orthorhombic Gd-Ga-Sn compound GdGaSn₂ (131) in Cmcm by DFT (r2SCAN) => surface energy 0.82 J/m²
monoclinic Y-Fe-Al compound YFe₃Al₉ (021) in C2/m by DFT (r2SCAN) => surface energy 1.42 J/m²
rhombohedral silver bismuth telluride Ag₃BiTe₃ (01-12) in R-3 by DFT (r2SCAN) => surface energy 0.22 J/m²
cubic bismuth copper manganese oxide BiCu₃Mn₄O₁₂ (100) in Im-3 by DFT (r2SCAN) => surface energy 1.28 J/m²
orthorhombic potassium sodium selenide KNaSe₃ (001) in Cmc2₁ by DFT (r2SCAN) (remark: may be polar) => surface energy 0.25 J/m²
MnF4 in I41/a, (112) surface by r2SCAN+U => surface energy 0.25 J/m²
monoclinic thorium bismuth nitride Th₃Bi₂N₂ (001) in C2/m by DFT (r2SCAN) => surface energy 0.61 J/m²
cubic potassium strontium bromide K₆SrBr₈ (210) in Fm-3m by DFT (r2SCAN) => surface energy 0.22 J/m²